First-principles data

| Crystal | Case | Theory | Remark | Result |
|---|---|---|---|---|
| amorphous SiO2 with 4.1 OH per nm² | reaction O-H* + SiH2(NEt2)2 → O-SiH2(NEt2)* + HNEt2 (SiH2(NEt2)2 = bis(diethylamino)silane), 1.45 nm² cell | ωB97M-V//r2SCAN+rVV10 | r2SCAN+rVV10 missed its lab check on barriers; one patch of a glass that a learned potential made; the reference surface relaxed to a lower form; the slab has a lower form | activation energy Ea referenced to the adsorbed state 0.25 eV; transition-state energy referenced to the reactants at infinite separation -0.91 eV |
| otherwise hydrogen-terminated Si(001) 2x1 surface with rebonded SB-type steps | reaction H2Se(g) → SeH* + H* (dissociative adsorption) at two neighbouring rebonded atoms at a step's foot (bare Si and bare Si), surface cell area 4.73 nm² | RPBE//r2SCAN+rVV10 | r2SCAN+rVV10 missed its lab check on barriers | Ea (relative to the adsorbed state) -0.08 eV; apparent barrier referenced to separated reactants -0.01 eV; reverse activation energy 2.53 eV; energetic span δE, max(Ej − Ei) with state j after state i 0.07 eV |